We ran r²SCAN on Ba3CuGa4 in Pmmn and found that its formation energy is -0.42 eV/atom.

When SrLaAl3O7 in Cmm2 is calculated with r²SCAN, the mean Bader charge (Sr) is 1.65 e, the mean Bader charge (La) is 2.22 e, the mean Bader charge (Al) is 2.55 e and the mean Bader charge (O) is -1.65 e.

We ran r²SCAN on Na2Rh2GeS6 in C2/m and found that its hole mass (along b) is 1.7 m_e, its hole mass (along a) is 1.9 m_e and its hole mass (normal to the ab plane) is 3.0 m_e.

When LiCa2LaTe4 in P2/m is calculated with r²SCAN+rVV10, the electron mass (along [101]) is 0.29 m_e, the electron mass (along b) is 0.30 m_e and the electron mass (along [10−1]) is 4.2 m_e.

We ran r²SCAN on PtSnTe in P213 and found that its gap slope with pressure is 10.1 meV/GPa, its computed gap slope with log volume is -1.08 eV, its computed least direct gap slope with log volume is -1.38 eV and its hydrostatic bulk modulus is 107 GPa.

We ran r²SCAN+U on Na6PuO6 in R-3 and found that its computed band gap is 1.42 eV.

We ran r²SCAN on Mg2HfZr4 in Cmmm and found that its nearest neighbours (Hf–Hf) is 3.12 Å, its nearest neighbours (Mg–Mg) is 3.12 Å and its nearest neighbours (Zr–Zr) is 3.12 Å.

We ran r²SCAN+rVV10 on Sr2Ni2Zn in R-3m and found that its quadrupole coupling size (Ni) is 16.3 MHz, its highest NQR line (Ni) is 8.13 MHz, its field gradient Vzz (Zn) is 7.88 ×10²¹ V/m², its field gradient's asymmetry (Zn) is 0.00, its quadrupole coupling size (Zn) is 23.3 MHz and its highest NQR line (Zn) is 6.98 MHz.

When Ti2CoIr2AgAl2 in P-4m2 is calculated with r²SCAN, the electrons per atom (filled shells, Ti 3d) is 2.9, the band centre from the Fermi level (filled shells, Ti 3d) is -2.63 eV, the electrons per atom (filled shells, Co 3d) is 7.8, the band centre from the Fermi level (filled shells, Co 3d) is -2.51 eV, the electrons per atom (filled shells, Ir 5d) is 8.1 and the band centre from the Fermi level (filled shells, Ir 5d) is -3.44 eV.

When RuRhAl2 in P4/mmm is calculated with r²SCAN, the reflectance (450 nm) is 42 %, the reflectance (550 nm) is 42 %, the reflectance (633 nm) is 44 % and the reflectance (650 nm) is 45 %.

When CaFe2O4-type BaDy2O4 is calculated with r²SCAN shifted to the HSE06 gap (remark: 4f levels left out), the onset of direct absorption at 1 per μm is 5.35 eV, the computed onset above band gap is 0.60 eV, the onset of direct absorption at 10 per μm is 6.47 eV, the direct absorption at 589 nm is 0.00 per μm and the efficiency of an ideal solar cell 0.5 μm thick by direct absorption is 0.0 %.

When K3TcO3 in Cmcm is calculated with r²SCAN, the mean spins with what they induce (Tc) is 2 μB.

We ran r²SCAN on ZrCoNi2 in P4/mmm and found that its magnetisation is 0.17 T and its spin polarisation at Fermi level is -87 %.

We ran r²SCAN on Cu2C5NH4SBr in Pc and found that its elastic constant (C44) is 12.1 GPa, its elastic constant (C55) is 9.9 GPa, its elastic constant (C66) is 6.4 GPa, its elastic constant (C15) is -3.0 GPa, its elastic constant (C25) is -6.0 GPa and its elastic constant (C35) is -5.6 GPa.

When Ba3Ge6O9N4 in P3 is calculated with r²SCAN, the r2SCAN gap without the coupling is 3.73 eV.

We ran r²SCAN on BaIn(BO3)F2 in P63/m and found that its field gradient Vzz (Ba) is -3.84 ×10²¹ V/m², its field gradient's asymmetry (Ba) is 0.00, its quadrupole coupling size (Ba) is 21.9 MHz, its highest NQR line (Ba) is 11.0 MHz, its field gradient Vzz (In) is 5.12 ×10²¹ V/m² and its field gradient's asymmetry (In) is 0.00.